Cd₂ZnTe₃ (100) (space group #5), slab thickness = 20.2 Å; HSE06 hybrid DFT; E_vac − E_CBM: 3.8 eV